First-principles data

crystal	case	method	remark	result
tetragonal (P42/nmc) HfO2 with Pb on 6.25% of the cation sites and compensating vacancies on 3.12% of the O sites	stress-free, one quasi-random Hf30Pb2O62 cell	r²SCAN+rVV10	the tetragonal cell is distorted, and is tetragonal only on average	mean Bader net atomic charge on lead 1.41 e; mean Bader net atomic charge on hafnium 2.73 e; mean Bader net atomic charge on oxygen -1.37 e
Pb-doped, O-deficient tetragonal Hf0.5Zr0.5O2 (P42/nmc) with Pb on 9.38% of cation sites and compensating vacancies on 4.69% of O sites	σ = 0, single SQS configuration, Zr15Hf14Pb3O61	r²SCAN+rVV10	the tetragonal cell is distorted, and is tetragonal only on average	mean Bader net atomic charge on lead 1.40 e; mean Bader net atomic charge on hafnium 2.72 e; mean Bader net atomic charge on zirconium 2.69 e; mean Bader net atomic charge on oxygen -1.35 e
tetragonal (P42/nmc) HfO2 with Pb on 9.38% of the cation sites and compensating vacancies on 4.69% of the O sites	stress-free, one quasi-random Hf29Pb3O61 cell	r²SCAN+rVV10	the tetragonal cell is distorted, and is tetragonal only on average	mean Bader net atomic charge on lead 1.40 e; mean Bader net atomic charge on hafnium 2.73 e; mean Bader net atomic charge on oxygen -1.36 e